{"formula": "Ca4GeS5", "sg": "I4", "xc": "hybrid DFT (HSE06)", "formation energy from the elements [eV/atom]": -1.86}
{"formula": "monoclinic In3TiSn2O6", "sg": "#12", "xc": "DFT (r2SCAN)", "incompressibility [GPa]": 121}
{"formula": "tetragonal Rh3Pd(110) surface", "sg": "#123", "case": "7.6 Å film", "xc": "PET-OMat-S (machine-learned potential)", "surface formation energy [J/m²]": 2.17}
{"formula": "orthorhombic TaCo2B4(100) surface", "sg": "#71", "case": "7.6 Å film", "xc": "DFT-PBEsol", "work function Φ [eV]": 5.24}